First-principles data

KrF$_{2}$ (space group P4$_{2}$/mnm), under 4 GPa pressure | optPBE-vdW (remark: doubtful: it includes the strain energy of another functional's geometry) | H − H(I4/mmm) 36.73 meV per atom
O (space group I4/mmm), at 4 GPa, started as Fmmm | DFT-LDA (remark: doubtful: it includes the strain energy of another functional's geometry) | H − H(I4/mmm) -0.010 meV per atom
BaPd2As2 (space group P4/mmm), at 3 GPa | RPA@r²SCAN | H − H(I4/mmm) -0.860 meV per atom
HgI (space group F-43m), under 0.5 GPa pressure | HSE06+D3(BJ) (remark: doubtful: it includes the strain energy of another functional's geometry) | H − H(I4/mmm) 509.6 meV per atom
MoCo$_{2}$Ti (space group I-4m2), under 10 GPa pressure | WC (remark: doubtful: it includes the strain energy of another functional's geometry) | H − H(I4/mmm) 66.85 meV per atom